Calculations on Zn<sub>6</sub>IrCaBa (space group #156) with PET-OMat-S (machine-learned potential) (remark: doubtful: the cell and its end members may not have kept one structure) yield an alloy formation enthalpy from the P-3m1 parent compounds Ca<sub>2</sub>IrZn<sub>6</sub> and Ba<sub>2</sub>IrZn<sub>6</sub> of 36.24 meV per atom.